Computed values

compound	case	method	remark	E(+1/0) − E_v, m-HfO₂ [eV]
O vacancy with added F near the interface of monoclinic HfO₂(001) on amorphous SiO₂	distance to interface 2 = 0.8 Å, in m-HfO₂	TASK	one site in one model; the same calculation in HSE06 missed its lab check	4.89